DFT results

Crystal; Space group; System; Theory; Remark; Result
indium monotelluride (InTe); I4/mcm; Sc_In (4-fold site), 1 out of 16; DFT-r2SCAN; -; substitution energy -1.91 eV
copper aluminate spinel; -; Cl_O, 3.12% Cl doping; DFT-PBEsol; -; "density of states within about 0.4 eV of the Fermi level 0.472 states/eV per atom; spin polarisation near the Fermi level -67.34 %; net spin moment of the cell 7 μB; largest spin moment on one atom 0.596 μB"
ScZnIn; P-62m; (10-10) surface, 19.7 Å film; MS1; -; work function 3.93 eV
K2Pt; Fm-3m; Sr substituting for K, 1 in 16; DFT-r2SCAN; -; substitution energy -0.88 eV
Au2BrI; -; Cl substituting for I in a sheet, 1 in 9; vdW-DF-cx; doubtful; ionization potential 4.77 eV
RbCsBr₂F₂; I4mm; -; DFT-r2SCAN; -; formation energy -2.02 eV/atom
Al₄CuPdY₂; Amm2; -; PET-OMAD-S (machine-learned potential); -; volume 18.1 Å³/atom
Ti₂YS₄I; P4/mmm; -; DFT-PBEsol; -; volume 24.5 Å³/atom
ZnHf₂N; R3̄m; (112̄0)-oriented surface, 8.0 Å thick film; r2SCAN+SOC; -; density of states within about 0.2 eV of the Fermi level 0.505 states/eV per atom
Ga₂BN₂P; Imm2; (100)-oriented surface, 6.4 Å thick film; PBEsol+D3(BJ); doubtful: it includes the strain energy of another functional's geometry; surface energy 1.73 J/m2
Au₃TlO₆; C2/m; nanosheet, 1L; r2SCAN+rVV10; -; calculated band gap 2.02 eV
TiHf₂C₂; C2/m; (001)-oriented surface, 5.9 Å thick film; DFT-HSE06; doubtful: it includes the strain energy of another functional's geometry; surface energy 2.21 J/m2
NiCo₄Fe₅; P4/m; neutral V_Fe (next to 8 Co), 30-atom supercell, elemental reference states; SOGGA; doubtful: it includes the strain energy of another functional's geometry; formation energy 1.96 eV
RbSb2; C2/m; -; DFT (LDA); -; calculated smallest direct gap 0.673 eV
Pt₂Mo₅Nb; P4̄m2; -; DFT-HSE06; -; density of states within about 0.4 eV of the Fermi level 0.819 states/eV per atom
NiSb₇Te₆; C2/m; close dopant pair; SOGGA; doubtful; interaction energy of the pair (negative for attraction) -0.060 eV